Computed values

| compound | symmetry | theory | remark | result |
|---|---|---|---|---|
| CaSnSiS4 | P21/m, no. 11 | r2SCAN+rVV10 | - | theoretical band gap 2.14 eV |
| ordered Mg0.5Hg0.5Te | P-4m2, no. 115 | r2SCAN+rVV10 shifted to the HSE06 gap | - | long-wavelength refractive index 2.76; electronic dielectric constant 7.61; refractive index at a wavelength of 589 nm 3.21; long-wavelength refractive-index anisotropy 0.028; birefringence at a wavelength of 589 nm 0.026; threshold energy for direct absorption of 1 per micrometer 1.46 eV |
| BaZnOS (barium zinc oxysulfide) | P3m1, no. 156 | DFT (r2SCAN) | - | n(Ba 5p) per atom summed over filled states 5.8; centroid of the occupied Ba 5p PDOS (E_VBM = 0) -10.77 eV; n(Zn 3d) per atom summed over filled states 10; centroid of the occupied Zn 3d PDOS (E_VBM = 0) -5.49 eV; n(O 2p) per atom summed over filled states 5.4; centroid of the occupied O 2p PDOS (E_VBM = 0) -1.30 eV |
| Zr2BBr2 | R-3m, no. 166 | r2SCAN+rVV10 | - | magnitude of CQ(B) 0.060 MHz; max. NQR freq. (B) 0.030 MHz; bromine electric field gradient (Vzz) 4.98 ×10²¹ V/m²; Br-site field-gradient asymmetry parameter 0.00; magnitude of CQ(Br) 37.2 MHz; max. NQR freq. (Br) 18.6 MHz |
| K2Pd(SeO4)2 | P-1, no. 2 | DFT (r2SCAN) | - | electron effective mass for density of states calculations 8.8 m_0; CB effective density of states at room temperature 6.5e+20 cm^-3; energy separation between the two lowest conduction bands 1.89 eV; effective mass of holes 14 m_0; valence-band density-of-states effective mass 19 m_0; effective density of states in the valence band at room temperature 2.1e+21 cm^-3 |
| Pd4Pt4Bi | I4/mmm, no. 139 | DFT (r2SCAN) | - | unscreened Drude plasma energy 4.81 eV; lowest of the three principal unscreened plasma energies 4.62 eV; lowest bulk plasmon energy 21.93 eV; LSPR quality factor −ε′/ε″ (λ = 633 nm) 0.63; solar absorptance αs (opaque) 29 %; luminous transmittance of a 10 nm thick film 19 % |
| ZnTaNbO6 | P-31c | DFT (r2SCAN) | - | energy above the hull (EAH) 102 meV atom⁻¹; atomization energy per atom 6.28 eV atom⁻¹; density ρ 6.95 g cm⁻³; heat of formation with spin-orbit effects included -2.619 eV atom⁻¹ |
| Au2HfIn | P4/mmm | DFT (r2SCAN) | - | unscreened Drude plasma energy 5.67 eV; lowest of the three principal unscreened plasma energies 4.90 eV; lowest bulk plasmon energy 12.14 eV; LSPR quality factor −ε′/ε″ (λ = 633 nm) 0.29; solar absorptance αs (opaque) 36 %; luminous transmittance of a 10 nm thick film 25 % |
| Sc4MgPd2Ag | R-3m | DFT (r2SCAN) | - | V/N 19.4 Å3/atom |
| Na4Y3BiTe8 | R-3m, no. 166 | r2SCAN+rVV10 | - | n(Y 4d) per atom summed over filled states 1.8; n(Bi 6s) per atom summed over filled states 2.0; centroid of the occupied Bi 6s PDOS (E_VBM = 0) -10.37 eV; n(Bi 6p) per atom summed over filled states 2.4; n(Te 5s) per atom summed over filled states 1.8; centroid of the occupied Te 5s PDOS (E_VBM = 0) -10.13 eV |
| C14H14F3NO3 | P-1, no. 2 | r2SCAN+rVV10 | - | nitrogen electric field gradient (Vzz) 2.82 ×10²¹ V/m²; N-site field-gradient asymmetry parameter 0.45; magnitude of CQ(N) 1.39 MHz; max. NQR freq. (N) 1.20 MHz |
| RuIrPd | P3m1, no. 156 | DFT (r2SCAN) | - | first-neighbor distance r(Ru–Ir) 2.64 Å; shortest Ru–Ru bond length 2.65 Å; shortest Pd–Pd bond length 2.72 Å |
| Mn15Co4Ga | P4/mmm, no. 123 | DFT (r2SCAN) | metallic, and in good metals electrons carry most of the heat | Pugh's ductility index (B/G) 1.68; longitudinal sound velocity vL 5.06 km/s; speed of sound (transverse waves) 2.92 km/s; average elastic wave velocity vm 3.24 km/s; Debye temperature θD 407 K; amorphous limit of the lattice thermal conductivity 1.1 W m⁻¹ K⁻¹ |
| ordered LaSe0.5S0.5 | R-3m, no. 166 | r2SCAN+rVV10 | - | imaginary dielectric function ε2 (interband only) at 3 eV 2.8; imaginary dielectric function ε2 (interband only) at 5 eV 5.8 |
| Pb5Bi2Se8 | P-3m1, no. 164 | r2SCAN+rVV10 | - | mean Bader basin volume V_Bader of Pb 25.4 Å^3; mean Bader basin volume V_Bader of Bi 25.0 Å^3; mean Bader basin volume V_Bader of Se 32.1 Å^3 |
| RbPaGeO5 | C2/c | DFT (r2SCAN) | - | mean Bader basin volume V_Bader of Rb 24.8 Å^3; mean Bader basin volume V_Bader of Pa 16.1 Å^3; mean Bader basin volume V_Bader of Ge 8.4 Å^3; mean Bader basin volume V_Bader of O 17.1 Å^3 |
| Hf3Sn | Pm-3m, no. 221 | DFT (r2SCAN) | - | mean atoms-in-molecules (AIM) charge on Hf 0.51 e; mean atoms-in-molecules (AIM) charge on Sn -1.54 e |
| Sr2Ni2Ga3 | C2/m, no. 12 | DFT (r2SCAN) | - | n(Ni 3d) per atom summed over filled states 8.9; centre of gravity of the occupied Ni 3d states with respect to the Fermi energy -1.77 eV; n(Ga 4s) per atom summed over filled states 1.3; centre of gravity of the occupied Ga 4s states with respect to the Fermi energy -6.47 eV; n(Ga 4p) per atom summed over filled states 2.6; centre of gravity of the occupied Ga 4p states with respect to the Fermi energy -2.74 eV |
| SrSn6Bi2 | C2/m, no. 12 | r2SCAN+rVV10 | - | 450 nm reflectance 68 %; 550 nm reflectance 67 %; 633 nm reflectance 69 %; 650 nm reflectance 69 % |
| Zr2Pd9In | I4mm | DFT (r2SCAN) | - | V/N 16.0 Å3/atom |
| Y4IrSeS2 | P2/m, no. 10 | DFT (r2SCAN) | - | colour parameter L* 60; a* value -8; b* (CIELAB color) -9; C*ab 12 |
| Lu5Tl3 | P63/mcm, no. 193 | DFT (r2SCAN) | - | n(Lu 5d) per atom summed over filled states 1.9; centre of gravity of the occupied Lu 5d states with respect to the Fermi energy -1.67 eV; n(Lu 4f) per atom summed over filled states 14; centre of gravity of the occupied Lu 4f states with respect to the Fermi energy -5.22 eV; n(Tl 6s) per atom summed over filled states 1.2; centre of gravity of the occupied Tl 6s states with respect to the Fermi energy -6.94 eV |
| Ba3CaTe2O9 | P-3m1, no. 164 | DFT (r2SCAN) | - | Fermi-level density of states g(EF) in the presence of SOC 0.01 per eV per atom |
| Co3(AsO4)2 (cobalt arsenate) | P21/c, no. 14 | r2SCAN+U | - | conduction-band effective mass 0.41 m_0 |
| Ca2LaN | P4/nmm, no. 129 | r2SCAN+rVV10 | - | colour parameter L* 76; a* value 1; b* (CIELAB color) 41; C*ab 41 |
| Ti2AgZn | P4mm | DFT (r2SCAN) | - | imaginary dielectric function ε2 (interband only) at 0.5 eV 74; imaginary dielectric function ε2 (interband only) at 0.75 eV 37; imaginary dielectric function ε2 (interband only) at 1 eV 36; imaginary dielectric function ε2 (interband only) at 1.25 eV 37; imaginary dielectric function ε2 (interband only) at 1.5 eV 31; imaginary dielectric function ε2 (interband only) at 2 eV 25 |
| FeTaTe4 | Pmn21, no. 31 | r2SCAN+rVV10 | - | theoretical band gap 0.00 eV |
| SrFeRhSi2 | I-4m2, no. 119 | DFT (r2SCAN) | metallic, and in good metals electrons carry most of the heat | Pugh's ductility index (B/G) 1.26; longitudinal sound velocity vL 5.33 km/s; speed of sound (transverse waves) 3.31 km/s; average elastic wave velocity vm 3.65 km/s; Debye temperature θD 417 K; amorphous limit of the lattice thermal conductivity 0.98 W m⁻¹ K⁻¹ |
| Ba2GeBiAs | P21/m, no. 11 | r2SCAN+rVV10 | - | n(Ba 5p) per atom summed over filled states 6.0; centre of gravity of the occupied Ba 5p states with respect to the Fermi energy -13.81 eV; n(Ge 4s) per atom summed over filled states 1.6; centre of gravity of the occupied Ge 4s states with respect to the Fermi energy -8.40 eV; n(Ge 4p) per atom summed over filled states 2.9; n(Bi 6s) per atom summed over filled states 1.8 |
| Y20Si12C | P2/m, no. 10 | DFT (r2SCAN) | - | intraband plasma frequency 1.43 eV; vF,rms 1.88 ×10⁵ m/s; ρ0λ product 48.2 ×10⁻¹⁶ Ω m²; minimum unscreened plasma frequency 1.17 eV; largest principal value of ωp 1.77 eV; ρλ product along the best axis 29.3 ×10⁻¹⁶ Ω m² |
| ordered Mg1.5Zn1.5Au | Cmcm, no. 63 | DFT (r2SCAN) | - | 450 nm reflectance 72 %; 550 nm reflectance 70 %; 633 nm reflectance 72 %; 650 nm reflectance 74 % |
| C7H12Cl2O | P-1, no. 2 | r2SCAN+rVV10 | - | conduction-band effective mass 6.20 m_0 |